Computed values

DFT-PBEsol predicts that Al4In2WO12 [P1, No. 1] has an energy of mixing from Al6WO12 and In6WO12 in the R-3 structure of 39.99 meV/atom.
TPSS predicts that AlIn5WO12 [P1, No. 1] (remark: doubtful: it includes the strain energy of another functional's geometry) has an energy of mixing from Al6WO12 and In6WO12 in the R-3 structure of 16.29 meV/atom.